With PET-OMat-S (machine-learned potential), we obtain for KAlSi in F4̄3m an elastic stiffness c11 of 86.14 GPa, an elastic stiffness c12 of 5.73 GPa and an elastic stiffness c44 of 0.12 GPa.